DFT results

Calculations on RbTmO2(0001) with a neodymium(0001) overlayer with r2SCAN+rVV10 yield a smallest cross-interface atomic separation of 4.29 Å and an interface dipole barrier of 1.81 eV.
With r2SCAN with HSE06's opening, we obtain for an a-SiO2/mostly crystalline HfO2 interface with a 50/50 La/Th mixed-oxide layer (remark: a learned potential made the glass) a theoretical slab energy gap (Ec − Ev) of 5.035 eV.
Calculations on copper aluminum ditelluride (110) with a cadmium tin phosphide (110) overlayer, coincidence cell 3 with r2SCAN+rVV10 yield an interfacial separation energy per unit area of 0.72 J/m^2, a min. cross-interface atomic distance of 2.26 Å and an interface dipole potential step of 0.13 eV.
With r2SCAN+rVV10, we obtain for hexagonal boron nitride (0001) with a tellurium dioxide (101) overlayer a work of separation (WoS) of 0.30 J/m^2, a smallest cross-interface atomic separation of 3.14 Å and an interface dipole barrier of 0.24 eV.
With r2SCAN+rVV10, we obtain for tantalum(V) nitride (001) with a platinum monogermanide (011) overlayer (remark: this method failed a lab check: work of separation) a work of separation (WoS) of 1.56 J/m^2.
Calculations on diamond-structured carbon(110) with an antimony(0001) overlayer with r2SCAN+rVV10 yield an equilibrium interface separation deq of 1.63 Å.
Calculations on a zirconium digermanide contact to gallium nitride (0001) with r2SCAN meta-GGA yield a γ_int of 0.90 J/m^2.
With r2SCAN+rVV10, we obtain for palladium sulfide (001) with a gold(100) overlayer (remark: this method failed a lab check: work of separation) a work of separation (WoS) of 1.59 J/m^2.